Calculated properties

HfNiCuIn (F-43m), -1% biaxial strain in the (001) plane | HSE06 | min. optical phonon freq. at Γ (imag. as negative): 132.2 cm-1
Mg4CuGa (I422) | PET-MAD-S 1.6 (machine-learned potential) (remark: without LO-TO splitting) | highest-frequency Γ mode without LO–TO splitting: 268 cm-1
Ti3PbB (Pm-3m, No. 221), on the lattice of Ti3GaB | PBEsol (remark: without LO-TO splitting) | highest-frequency Γ mode without LO–TO splitting: 728 cm-1
InSn (P4/mmm, No. 123) | optPBE-vdW | min. optical phonon freq. at Γ (imag. as negative): 22.81 cm-1
magnesium sulfide (P4/nmm, No. 129) | DD-r2SCANH | theoretical minimum direct band gap: 4.542 eV
MgAg2SiSe4 (I-42m), -3% uniaxial strain along [001] | TM | strain energy per atom: 1.850 meV per atom | uniaxial tensile stress (negative in compression): -0.755 GPa
Fr2MoCuI6 (Fm-3m), at 0.5 GPa | PBE0 (remark: not the ground state) | largest single-site spin moment (m_max): 2.594 μ_B
Mg3ZnO4 (C2/m) | TM | mean atomic volume: 9 Å³/atom
RbHI2 (I4/mcm, No. 140) | PBEsol+D3(BJ) (remark: without LO-TO splitting) | highest-frequency Γ mode without LO–TO splitting: 1070 cm-1
WSi (P4/nmm, No. 129) | r2SCAN+SOC | electronic density of states near the Fermi level (within about 0.2 eV): 0.216 states/eV per atom | average Fermi velocity: 4.691 10⁵ m/s
magnesium germanium phosphide (I-42d, No. 122), -1% biaxial strain in the (100) plane | HISS+SOC | theoretical E_gap: 2.3 eV; vs measured: unstrained MgGeP2 (sphalerite, F-43m): band gap 2.0 eV
PdCu2In (P4/mmm, No. 123) | r2SCAN | bulk modulus B: 141 GPa
Zr2Ti3VO2 (Imm2, No. 44), -2.4% uniaxial strain along [010] | HSE12s | theoretical E_gap: 0.0 eV
LaPdAgGa2 (I-4m2) | HSE06 (remark: doubtful: it relaxed to a cell whose proportions differ from the given one's by over 8%) | theoretical E_gap: 0.0 eV
TiNbTa4 (F-43m) | PBEsol | min. optical phonon freq. at Γ (imag. as negative): 68.16 cm-1
LaLuScCd3 (I4/mmm, No. 139) | r2SCAN | formation energy from the elements: -0.3 eV atom⁻¹
Ta3NbAs4O4 (P1, No. 1) | r2SCAN | mean atomic volume: 16 Å³/atom
Pt2CuAl (P4/mbm, No. 127), on the lattice of Pt2PdAl | AM05 | theoretical E_gap: 0.0 eV
Hf2InN (R3m, No. 160) | revTPSS | mean atomic volume: 16 Å³/atom
ZrMo2N3 (P-6m2, No. 187) | PBEsol | elastic tensor component C33: 508.1 GPa | elastic tensor component C44: 115.9 GPa | Poisson's ratio νH in the Hill approximation: 0.314 | polycrystalline P-wave velocity: 7.648 km/s | polycrystalline shear wave velocity: 3.982 km/s | elastic-constant Debye temperature TD: 607.6 K
HfPdAuGa (F-43m, No. 216) | MACE-MPA-0 (machine-learned potential) (remark: without LO-TO splitting) | highest-frequency Γ mode without LO–TO splitting: 146 cm-1
Ti5Mo3 (P4/mmm) | HSE06 | theoretical E_gap: 0.0 eV; vs measured: Ti0.625Mo0.375 (alloy, bcc, Im-3m): band gap 0 eV (a metal, no gap)
Y4Pb7Ge (Cm, No. 8) | r2SCAN | mean atomic volume: 28 Å³/atom
K3Ca2F7 (I4/mmm, No. 139) | PET-MAD-S 1.6 (machine-learned potential) | mean atomic volume: 18 Å³/atom
CdHgZn4S2Te4 (C222, No. 21) | r2SCAN | conduction-band effective mass: 0.10 m₀
chromium tetraphosphide (Immm, No. 71) | vdW-DF-cx | electronic density of states near the Fermi level (within about 0.4 eV): 0.499 states/eV per atom | spin polarisation near the Fermi level: 3.77 % | largest single-site spin moment (m_max): 1.619 μ_B
Fe2NiSi (F-43m, No. 216) | PBEsol+SOC | electronic density of states near the Fermi level (within about 0.2 eV): 0.977 states/eV per atom | largest single-site spin moment (m_max): 2.539 μ_B | maximum absolute site-resolved orbital moment m_orb: 0.051 μ_B
Cs3Bi3SeS5 (Cm, No. 8) | r2SCAN+D4 (remark: doubtful: it includes the strain energy of another functional's geometry) | formation energy from the elements: -0.9 eV atom⁻¹
ZrV2Nb3 (Imm2, No. 44) | PBEsol | theoretical E_gap: 0.0 eV
Ga2SeS (P2/m, No. 10) | HSE06 | min. optical phonon freq. at Γ (imag. as negative): 58.88 cm-1
In2Al5As4Sb3 (R3m, No. 160) | r2SCAN | theoretical E_gap: 0.2 eV
YAuTe2 (R-3m, No. 166) | PBEsol (remark: doubtful) | average electronic part of the relative permittivity: 8.439 | mean long-wavelength refractive index: 2.905